formula	system	method	remark	E(-2/-3) − E_V, with E_V of In₀.₅Ga₀.₅As [eV]
an In vacancy near the interface of Al2O3 on As-terminated In0.5Ga0.5As(001)	8.4 Å into the In0.5Ga0.5As from interface 2, the lower As-terminated (001) face of In0.5Ga0.5As against Al2O3, at a site bonded to 4 As	HISS	one site in one model; the same calculation in HSE06 missed its lab check	0.79